When ZnScSe2 (P4/mmm) is calculated with PBEsol, the θ_D from elastic constants is 292.9 K.
When V₂TaNbC₄ (P2/m, No. 10) is calculated with PBEsol, the θ_D from elastic constants is 772.3 K.
We ran PBEsol on MgCd4Se5 (R3m) and found that its θ_D from elastic constants is 190.0 K.
We ran PBEsol+U on LaLuCu2O2Te2 (P4mm) and found that its θ_D from elastic constants is 239.8 K.
When InGa₂AlSb₄ (I-4, No. 82) is calculated with PBEsol, the θ_D from elastic constants is 243.2 K.
When Ru₂Pd₄NiPtGe₄ (I-42m, No. 121) is calculated with SevenNet-l3i5 (machine-learned potential), the θ_D from elastic constants is 207.7 K.
We ran PET-OMAD-S (machine-learned potential) on MoRh (P4/mmm) and found that its θ_D from elastic constants is 478.3 K.
We ran PBEsol on In₂AlBAs₄ (Amm2, No. 38) and found that its θ_D from elastic constants is 303.8 K.
When Ca₃SeC₃ (P-6m2, No. 187) is calculated with PBEsol, the θ_D from elastic constants is 402.8 K.
We ran r²SCAN on CaBi2O6 (P-31m) and found that its θ_D from elastic constants is 339.9 K.
When Ti2Al3 (Fdd2) is calculated with PBEsol, the θ_D from elastic constants is 602.3 K.
When MgCd₂HgS₄ (I-42m, No. 121) is calculated with PBEsol, the θ_D from elastic constants is 216.1 K.
When BaPbLu4O8 (Amm2) is calculated with MACE-MPA-0 (machine-learned potential), the θ_D from elastic constants is 317.0 K.
We ran PET-MAD-S 1.6 (machine-learned potential) on Cs₂KNaOAt₂ (Immm, No. 71) and found that its θ_D from elastic constants is 107.6 K.
We ran PBEsol on MoSiC₂ (R3m, No. 160) and found that its θ_D from elastic constants is 635.0 K.
We ran PBEsol on NiPdAgIn (Pmmm, No. 47) and found that its θ_D from elastic constants is 318.4 K.
We ran PBEsol on Pt3GeSi2 (Cm) (remark: doubtful: it relaxed to a cell whose proportions differ from the given one's by over 8%) and found that its θ_D from elastic constants is 188.4 K.
When Ba₂AuAs (R-3m, No. 166) is calculated with PET-OMAD-S (machine-learned potential), the θ_D from elastic constants is 136.7 K.
We ran HSE06 on Sc2Ga (I4/mmm) and found that its θ_D from elastic constants is 398.3 K.
When In₄AlAsN₂Sb₂ (Cm, No. 8) is calculated with PET-OMat-S (machine-learned potential), the θ_D from elastic constants is 244.0 K.
When ZnSbAs (P3m1, No. 156) is calculated with PBEsol, the θ_D from elastic constants is 262.9 K.
We ran MACE-MPA-0 (machine-learned potential) on Ag₂FeInO₄ (C2/m, No. 12) and found that its θ_D from elastic constants is 327.1 K.
We ran PBEsol on NaLa₂TaS₄O₂ (P1, No. 1) and found that its θ_D from elastic constants is 238.6 K.
When CoZn₃Te₄ (P-42m, No. 111) is calculated with PET-OMat-S (machine-learned potential), the θ_D from elastic constants is 209.7 K.
We ran PBEsol on CdBiP (I2₁2₁2₁, No. 24) and found that its θ_D from elastic constants is 173.2 K.
When Sc₂SnTe (R3m, No. 160) is calculated with PBEsol, the θ_D from elastic constants is 217.6 K.
When BaSrAlNbO₆ (F-43m, No. 216) is calculated with PET-OMAD-S (machine-learned potential), the θ_D from elastic constants is 592.2 K.
When SrSn₂Te₃ (P-3m1, No. 164) is calculated with rev-vdW-DF2, the θ_D from elastic constants is 212.6 K.
When NaLiTiTeO₆ (R3, No. 146) is calculated with PBEsol, the θ_D from elastic constants is 412.9 K.
We ran PET-OMAD-S (machine-learned potential) on In₂GaAlSb₄ (Amm2, No. 38) and found that its θ_D from elastic constants is 218.1 K.
When Ti2CuPd5 (I4/mmm) is calculated with PET-OMat-S (machine-learned potential), the θ_D from elastic constants is 365.9 K.
We ran PBEsol on HfTaMoRu (P4mm, No. 99) and found that its θ_D from elastic constants is 329.1 K.